Simulation summary

[r²SCAN] amorphous In-Ga-Zn oxide (In:Ga:Zn = 1:3:2), O atom (bonded to 1 In, 1 Ga and 1 Zn; 3.69 Å from the defect) at an O vacancy (charge +2; the missing O was bonded to 1 In, 1 Ga and 1 Zn; nearest metals In at 2.4 Å, Zn at 2.4 Å, Ga at 3.2 Å, Ga at 3.3 Å and In at 3.4 Å) (remark: such values missed their lab check; a learned potential made the glass; includes a lasting rearrangement of the glass): quadrupole coupling C_Q of ¹⁷O = 5.50 MHz, field-gradient asymmetry η = 0.46
[r²SCAN+SOC] Ru3Sn7 (No. 229), crystal structure from r2SCAN: mean Fermi velocity = 3.88 ×10⁵ m/s
[r²SCAN] InGaZnO4 (P2/m), N on O's site, with its cations ordered, on the O site with 2 Ga + 2 Zn neighbours at a mean 1.99 Å, net spin 2 μB at charge +3 and 1 μB at charge +2 (remark: one charge is never the lowest (negative U); the spin is unsure; such energies were too low in their lab check): vertical emission energy if radiative (electron capture at charge +3) = 0.26 eV, vertical photoionization energy (hole release from charge +3) = 1.53 eV
[HSE06-D3(BJ)//r²SCAN+rVV10] amorphous SiO2 surface with an OH density of 4.1 nm⁻², reaction O-H* + Ru(tmm)(CO)3 → O-Ru(CO)3(tmm·H)* (Ru(tmm)(CO)3 = tricarbonyl(trimethylenemethane)ruthenium), simulation cell cross-section 1.45 nm² (remark: not checked against measurements; one patch of a glass that a learned potential made; the reference surface relaxed to a lower form; the slab has a lower form): reaction energy (from the separated reactants to the adsorbed products) = -1.08 eV
[PBEsol (partly with r²SCAN force constants) + T-matrix and Boltzmann transport] wurtzite AlN (P63mc), Ir on Al's site, charge +2, no free-carrier scattering, 1e20 defects/cm³, averaged over directions (remark: the same calculation in r2SCAN missed its lab check on dopants that give free carriers; the defect's scattering is probably a little low; from a small supercell, whose images affect the defect strongly): lattice thermal conductivity at 300 K (free paths limited by boundaries to 20 nm) = 25.8 W/(m K), lattice thermal conductivity at 300 K (free paths limited by boundaries to 100 nm) = 48.7 W/(m K), lattice thermal conductivity at 300 K (free paths limited by boundaries to 1000 nm) = 67.4 W/(m K)
[r²SCAN] monoclinic (P21/c) Hf0.5Zr0.5O2 with In on 12.5% of the cation sites and Nb on 12.5% of the cation sites, stress-free, one quasi-random Hf12Zr12In4Nb4O64 cell (remark: not checked against measurements): mean optical permittivity = 4.86
[RPBE ΔSCF on r²SCAN+rVV10 geometries] clean NiSi(010) slab (Miller indices referred to the Pnma cell with b shortest), Pt atom (in C8H13Pt; bonded to 7 C, and to Si of the surface) of reacted Pt(MeCp)Me3 (split into C8H13Pt (on Si) and CH3 (on Si)), adsorbate coverage of 0.89 per nm² (remark: its lab check passed, but had no case like this; the thin slab distorts; the surface is metastable, as it has a lower form; its calibration, in a metal, may not carry over; other products may be lower; less sure for a transition metal in a compound): core-level Pt 4f7/2 binding energy (from the Fermi level, calibrated to one measured line) = 73.10 eV
[r²SCAN-D4/SMD//B3LYP-D4] HF + GeH2F(SiH3) → GeHF2(SiH3) + H2 (in water), 1 M undissociated species in pure water, implicit solvent only (remark: checked against only a few measurements; the continuum hydrates HF too weakly): Gibbs energy of reaction at 25 °C = -51.0 kJ/mol
[r²SCAN+rVV10//rev-vdW-DF2] dissociation step *Mo(CH2CHCH2)2 → *Mo(CH2CHCH2) + *CH2CHCH2 on the (110) facet of Mo (remark: the same calculation in rev-vdW-DF2 missed its lab check): activation barrier from the adsorbed reactant = 1.11 eV
[BEEF-vdW on rev-vdW-DF2 geometries] bare Ag(111), ordered monolayer of the phosphonic acid C10H6F17O3P (R-PO(OH)2 → RPO3H* + ½ H2, R = 1H,1H,2H,2H-perfluorodecyl), 2.78 molecules per nm², 1 per cell (remark: this kind of calculation missed its lab check; such changes were mostly too negative): change in work function on coating = 1.09 eV
[r²SCAN+rVV10] amorphous AlF3, reaction AlH* + 2 F* → Al vacancy + AlHF2(g) at a top Al atom (originally bonded to 5 F), 1.39 nm² cell (remark: not checked against measurements; one site of one small amorphous model): desorption energy of the etch product = 4.20 eV
[RPBE//rev-vdW-DF2] reaction NH3* + O* → NH2* + OH* on Ru/Si-terminated CsCl-type RuSi(110) (remark: not checked against measurements): reaction energy (each species adsorbed separately) = 0.29 eV